Simulation summary

NaBaTa2O6 (P4/mmm) was studied in SevenNet-0 (machine-learned potential), where its bulk elastic modulus equals 178 GPa.

Within PET-OMat-S (machine-learned potential), Ti7ZrN4 (Imm2) is found to have a formation energy of -1.3 eV per atom.

Within r2SCAN, Si7Sn (I-42m) is found to have a Debye temperature ΘD from the average sound velocity of 531.2 K.

Within r2SCAN+D3(BJ), YSF (Pnma) (ε_biax = -3% in the (001) plane, all other strains zero) (remark: without LO-TO splitting) is found to have a maximum zone-center phonon frequency (no LO-TO splitting) of 489 cm^-1.

Within r2SCAN, LuScTi2O7 (C2) is found to have a low-frequency dielectric constant of 14.

AlZn2Au3 (Cmmm) was studied in HSE06 (remark: without LO-TO splitting), where its maximum zone-center phonon frequency (no LO-TO splitting) equals 249 cm^-1.

Within WC, Ga2AgPt2 (P-3m1) is found to have a DOS near EF (about ±0.2 eV) of 0.341 states/eV per atom.

Within AM05, GeTe2 (I4/mcm) is found to have a cell volume per atom of 28 Å³/atom.